First-principles data

| crystal | space group | case | functional | remark | ΔE_sub [eV] |
|---|---|---|---|---|---|
| ordered In0.75Ga0.25As | Amm2, #38 | Al substituting for Ga (Al_Ga), on 1 of 4 sublattice sites | HSE06 | doubtful: it includes the strain energy of another functional's geometry | -0.4 |
| BSF | P2_1/m, #11 | Br substituting for S (Br_S), on 1 of 16 sublattice sites | rVV10 | doubtful | 2.0 |
| HfNbCS | P-6m2, #187 | Ti substituting for Nb (Ti_Nb), on 1 of 8 sublattice sites | r²SCAN | - | -1.0 |
| CdHg2ZnS4 | R3m, #160 | Al substituting for Zn (Al_Zn), on 1 of 4 sublattice sites | vdW-DF3-opt1 | doubtful: it includes the strain energy of another functional's geometry | -0.2 |
| monostrontium ruthenate (SrRuO3) | C222_1, #20 | Pb substituting for Sr (Pb_Sr) (10-fold site), on 1 of 8 sublattice sites | PBEsol | - | 4.3 |
| PtTa2Se6 | - | W substituting for Ta (W_Ta) in a sheet, on 1 of 6 sublattice sites | PBEsol | - | 1.5 |
| vacancy-ordered double perovskite rubidium hexaiodopalladate(IV) | - | Ba substituting for Rb (Ba_Rb), on 1 of 8 sublattice sites | PBEsol | doubtful | -2.6 |
| EuCo2P2 | I4/mmm, #139 | Ni substituting for Co (Ni_Co), on 1 of 10 sublattice sites | r²SCAN | doubtful: it relaxed to a cell whose proportions differ from the given one's by over 8% | -0.1 |
| In7P2As2Sb3 | I-4m2, #119 | S substituting for Sb (S_Sb) (site 1 of 2), on 1 of 6 sublattice sites | vdW-DF2 | - | -0.7 |
| Cd5ZnSe3Te3 | P3m1, #156 | P substituting for Te (P_Te) (site 2 of 3), on 1 of 9 sublattice sites | r2SCAN+D4 | - | 1.6 |
| HfPd3Te7Se | P3m1, #156 | S substituting for Te (S_Te) (site 2 of 7), on 1 of 21 sublattice sites | PET-OMAD-S (machine-learned potential) | doubtful: it includes the strain energy of another functional's geometry | 0.1 |
| Ca3VN3 | Cmcm | Pb substituting for V, 1 in 4 | PBEsol | - | 4.4 |
| LaNi2O4 | C2/c, #15 | Y substituting for La (Y_La), on 1 of 4 sublattice sites | PBEsol | doubtful: it relaxed to a cell whose proportions differ from the given one's by over 8% | -0.4 |
| SrRhAl4Si2 | P4/mmm, #123 | Hg substituting for Al (Hg_Al), on 1 of 16 sublattice sites | r2SCAN+SOC | - | 1.0 |
| HfGeO4 | P-421m | Si substituting for Ge, 1 in 4 | PET-MAD-S 1.6+D3(BJ) (machine-learned potential) | - | -2.7 |
| Ga5AlAs3Sb3 | Cm | Te substituting for As (site 3 of 3), 1 in 9 | r2SCAN+SOC | doubtful: it includes the strain energy of another functional's geometry | 1.0 |
| stannite Cu2HgSiTe4 | - | Ru substituting for Si (Ru_Si), on 1 of 5 sublattice sites | r2SCAN+D3(BJ)-ATM | - | 0.9 |
| MgAg2GeO4 | I-4, #82 | Au substituting for Mg (Au_Mg), on 1 of 4 sublattice sites | PBEsol | - | 6.5 |
| RbScTe2 | R3m | Sb substituting for Te (site 2 of 2), 1 in 14 | vdW-DF3-opt1 | doubtful: it includes the strain energy of another functional's geometry | 1.8 |
| dilithium oxide (Li2O) | Fm-3m, #225 | Ge substituting for O (Ge_O), on 1 of 16 sublattice sites | PBEsol | - | 10.0 |
| HfTi3VN5 | R3m, #160 | Mn substituting for vanadium (Mn_V), on 1 of 4 sublattice sites | PBEsol | - | 1.9 |
| RuRhZnSn | F-43m | Ga substituting for Zn, 1 in 8 | PBEsol | - | -0.5 |
| kawazulite (Bi2Te2Se) | - | Mg substituting for Bi (Mg_Bi), on 1 of 14 sublattice sites | HSE06+D3(BJ) | - | -0.9 |
| Rb3KAg2P2 | Pm, #6 | Hg substituting for Ag (Hg_Ag), on 1 of 8 sublattice sites | PBEsol | - | 0.6 |